Calculated properties

compound, case, method, remark, log10 of the zero-point-energy-corrected forward reaction frequency in Hz (s⁻¹) at 125 °C, log10 of the zero-point-energy-corrected forward reaction frequency in Hz (s⁻¹) at 400 °C, zero-point-corrected log10 of the reverse reaction rate in s⁻¹ at 125 °C, zero-point-corrected log10 of the reverse reaction rate in s⁻¹ at 400 °C
"As dangling bond (backed by one Al, one Ga and one In) near the interface of Al₂O₃ on As-terminated In₀.₅Ga₀.₅As(001)", "1.1 Å into the In0.5Ga0.5As from interface 1, the upper As-terminated (001) face of In0.5Ga0.5As against Al2O3, total charge 0, reaction: among the atoms of As• + NH3, a step that breaks As-As and N-H and forms As-H and As-N", r2SCAN + transition-state theory with a kT/h prefactor, one path at one site in one model; a more direct path may be much lower; not checked against measurements, 0.8, 6.0, 8.2, 10.4